Simulation summary

We ran r2SCAN on Se incorporated on the Te sublattice (SeTe) in La2PTe (space group R-3m) (1/7 substitution) and found that its DOS within ~0.4 eV of E_F is 0.414 states/eV per atom.